monoclinic magnesium tin sulfide Mg4SnS6 in #9 | r²SCAN | zz component of the Sn electric-field-gradient tensor in its principal axis system: -8.29 ×10²¹ V/m² | η of the EFG at Sn: 0.72
tetragonal francium magnesium phosphide FrMgP in #129 | r2SCAN+rVV10 | in-plane (ab) hole effective mass: 0.76 m0
ScCoNi in Imma | r²SCAN | DOS at the Fermi level: 0.72 per eV per atom
YFeRh4Ga2 in P4/mmm | r²SCAN | bare conduction-electron plasma energy Ep: 2.71 eV | minimum unscreened ħω_p over polarizations: 2.56 eV | lowest plasmon excitation energy: 14.37 eV | total solar absorptance of an opaque surface: 46 % | daylight transmission at 10 nm thickness: 19 % | hyperbolic bandwidth: 0.00 eV
orthorhombic K3Mn2Br3Cl4 in #71 | r2SCAN+U+rVV10 | n(Cl 3p) per atom summed over filled states: 5.7 | occupied Cl 3p band centre relative to the VBM: -1.93 eV
orthorhombic Ca2Pd2Ga intermetallic in #71 | r²SCAN | elastic constant C11: 134 GPa | elastic constant C12: 63.9 GPa | elastic constant C13: 46.0 GPa | elastic constant C22: 133 GPa | elastic constant C23: 30.2 GPa | elastic constant C33: 90.5 GPa
cubic CuZn7 intermetallic in #225 | r²SCAN | DOS at the Fermi level: 0.30 per eV per atom
triclinic K3TiO3(NH2) in #2 | r²SCAN | average volume of potassium atoms by Bader partitioning: 20.0 Å3 | average volume of titanium atoms by Bader partitioning: 8.6 Å3 | average volume of oxygen atoms by Bader partitioning: 18.9 Å3 | average volume of nitrogen atoms by Bader partitioning: 20.7 Å3 | average volume of hydrogen atoms by Bader partitioning: 3.7 Å3
Ac3Cu2CoO9 in P-3m1 | r2SCAN+U | DOS(EF) (with SOC): 0.05 per eV per atom
triclinic C21H15NO3 in #2 | r2SCAN+rVV10 | electron DOS effective mass: 12 m0 | conduction band effective density of states Nc at room temperature: 1e+21 cm^-3 | E_CB2 − E_CB1: 0.11 eV | hole effective mass mh*: 7.2 m0 | density of states effective mass of holes: 5.2 m0 | effective valence band density of states (300 K): 3e+20 cm^-3
tetragonal Ti3Rh4Cu intermetallic in #123 | r²SCAN | average volume of titanium atoms by Bader partitioning: 9.1 Å3 | average volume of rhodium atoms by Bader partitioning: 18.5 Å3 | average volume of copper atoms by Bader partitioning: 11.8 Å3
tetragonal lanthanum titanium iridium germanide La2TiIr4Ge3 in #115 | r²SCAN | reflectance (λ = 450 nm): 48 % | reflectance (λ = 550 nm): 46 % | reflectance (λ = 633 nm): 45 % | reflectance (λ = 650 nm): 44 %
orthorhombic rubidium gold hydride Rb7Au5H2 in #71 | r²SCAN | average volume of rubidium atoms by Bader partitioning: 29.7 Å3 | average volume of gold atoms by Bader partitioning: 46.2 Å3 | average volume of hydrogen atoms by Bader partitioning: 10.5 Å3
triclinic C8H15AlN4O8P2 in #2 | r2SCAN+rVV10 | electron DOS effective mass: 6.6 m0 | conduction band effective density of states Nc at room temperature: 4.3e+20 cm^-3 | E_CB2 − E_CB1: 0.01 eV | hole effective mass mh*: 15 m0 | density of states effective mass of holes: 14 m0 | effective valence band density of states (300 K): 1.4e+21 cm^-3
tetragonal TiRh3Al2 intermetallic in #123 | r²SCAN | ρλ along the worst axis: 37.4 ×10⁻¹⁶ Ω m²
orthorhombic strontium lead sulfide Sr3PbS4 in #47 | r2SCAN+rVV10 | electron DOS effective mass: 1.6 m0 | conduction band effective density of states Nc at room temperature: 4.9e+19 cm^-3 | E_CB2 − E_CB1: 0.02 eV | hole effective mass mh*: 0.47 m0 | density of states effective mass of holes: 0.58 m0 | effective valence band density of states (300 K): 1.1e+19 cm^-3
Ag2AuAlF6 in C2/m | r2SCAN with spin–orbit coupling | bandgap (r2SCAN, SOC included): 1.78 eV
cubic HfRhPtIn intermetallic in #216 | r²SCAN | ωp: 5.20 eV | rms electron group velocity at EF: 5.92 ×10⁵ m/s | ρ·λ: 11.0 ×10⁻¹⁶ Ω m²
monoclinic yttrium protactinium sulfide YPaS4 in #12 | r2SCAN+rVV10 | me* along b: 2.6 m0 | electron effective mass at 3° from the c axis: 5.3 m0
orthorhombic palladium fluoride PdF4 in #43 | r²SCAN | slope of Eg versus pressure: 7.5 meV/GPa | calculated slope of Eg versus the natural logarithm of volume: -0.25 eV | calculated dE_g^dir/d ln V: -0.49 eV | bulk modulus: 33.2 GPa
Tutton salt Rb2Mg(SO4)2·6H2O | r2SCAN shifted to the HSE06 gap | long-wavelength limit of the optical refractive index n∞: 1.49 | optical permittivity ε_opt: 2.22 | refractive index at 589 nm: 1.50 | long-wavelength birefringence: 0.010 | refractive-index anisotropy at 589 nm: 0.011 | Abbe number Vd: 86; vs observed: refractive index = 1.4672 (at 589 nm, least principal value, 298 K)
rhombohedral iron palladium fluoride FePdF6 in #148 | r2SCAN+U | conduction-band effective mass: 1.70 m0
Ca5Al2P6 in Pbam | r2SCAN shifted to the HSE06 gap | long-wavelength limit of the optical refractive index n∞: 2.88 | optical permittivity ε_opt: 8.29 | refractive index at 589 nm: 3.31 | long-wavelength birefringence: 0.166 | refractive-index anisotropy at 589 nm: 0.504 | direct absorption edge (α = 1 μm⁻¹): 1.29 eV
orthorhombic yttrium copper germanide YCu4Ge2 in #65 | r²SCAN | ε′(633 nm): -2.8 | imaginary relative permittivity (2nk) at 633 nm: 14